crystal; space group; functional; shear modulus [GPa]; Young's modulus [GPa]; Poisson ratio; density [g/cm³]; hydrostatic bulk modulus [GPa]; universal anisotropy index
CsCr5Te8; C2/m; r2SCAN+rVV10; 22.6; 57.2; 0.27; 6.10; 40.2; 0.31
C26H36N4O8Zn; P-1, #2; r2SCAN+rVV10; 6.2; 16.3; 0.31; 1.54; 10.7; 6.8